Computed values

Task: estimate the HSE06 ΔSCF on r²SCAN+rVV10 geometries result for a Si atom (in C3H9Si; bonded to 3 C, and to O of the surface) of the adsorbed product of the step O-H* + SiMe3Cl → O-SiMe3* + HCl on amorphous SiO2 surface with OH at an areal density of 4.1 nm⁻² (adsorbed at an areal density of 0.69/nm²) (remark: not checked against measurements; one small patch, and a learned potential made the glass; the surface is metastable, as it has a lower form; the product may have lower forms).
Answer: Si 2p3/2 binding energy shift relative to Si bonded to 3 C and one Cl in gas-phase SiMe3Cl -0.33 eV

Q: What does optB88-vdW//rev-vdW-DF2 give for the surface reaction CH3C(O)CC(CH)O* + O* ⟶ CH2C(O)CC(CH)O* + OH* on the Mo(110) slab (remark: not checked against measurements)?
A: The reaction energy at infinite separation of the adsorbed species is 1.19 eV.